[r²SCAN on r²SCAN+rVV10 geometries] clean NiAl(110) surface, surface Ni atom (bonded to 6 Al and 4 Ni, and to F of the adsorbate; 0.2 Å below the adsorbate-free surface's top heavy atom; one of 2 alike) beside reacted SF4 (split into S (on Al and Ni), 2 × F (on Al and Ni) and 2 × F (on Al)), coverage 1.08 per nm² (remark: other products may be lower): Bader charge on Ni in the ground state = -1.31 e, QTAIM charge of Ni in the presence of the core hole, including the hole's charge = -0.60 e, spread of the Ni 2p3/2 initial-state shifts across like atoms (highest minus lowest) = 0.14 eV
[r²SCAN on r²SCAN+rVV10 geometries] clean (010) face of orthorhombic NiSi (Pnma, shortest axis b), surface Ni atom (bonded to H and 4 Si; 0.1 Å above the adsorbate-free surface's top heavy atom) beside reacted SiH2I2 (split into SiH2 (on Ni and Si), I (on Ni) and I (on Si)), coverage 0.89 per nm² (remark: the thin slab distorts; the surface is metastable, as it has a lower form; other products may be lower): Bader charge on Ni in the ground state = -0.36 e, QTAIM charge of Ni in the presence of the core hole, including the hole's charge = 0.01 e